[HSE06] Mo4B2SnGe [P-6m2]: formation energy = -0.20 eV/atom
[HSE06] Ni2AuCu [P4/mmm, tetragonal] (remark: doubtful): formation energy = -0.07 eV/atom
[HSE06] LiLuSTe [P3m1]: formation energy = -1.72 eV/atom
[OFR2] La4PdPtSi6 [C2, monoclinic]: formation energy = -0.98 eV/atom
[PBEsol+D3] ordered InTe0.5Se0.5 [R3m, rhombohedral]: formation energy = -0.39 eV/atom
[HSE06] ordered Bi2S0.5Se2.5 [C2/m, monoclinic]: formation energy = -0.31 eV/atom
[r2SCAN] InGa2BN4 [R3m, rhombohedral]: formation energy = -0.27 eV/atom
[PBEsol] TiCr3 [Immm, orthorhombic]: formation energy = 0.01 eV/atom